{"compound": "4H-SiC", "space_group": "P6₃mc", "system": "S on the C site, 4H, hexagonal carbon site, neutral charge state", "method": "r2SCAN", "on-site force constant of S (softest direction) [eV/Å²]": 13.2, "on-site force constant of S (intermediate direction) [eV/Å²]": 20.6, "on-site force constant of S (stiffest direction) [eV/Å²]": 20.7}
{"compound": "α-Al₂O₃", "system": "S on the O site, charge state q = 0", "method": "PBEsol", "on-site force constant of S (softest direction) [eV/Å²]": 11.8, "on-site force constant of S (intermediate direction) [eV/Å²]": 27.8, "on-site force constant of S (stiffest direction) [eV/Å²]": 38.3}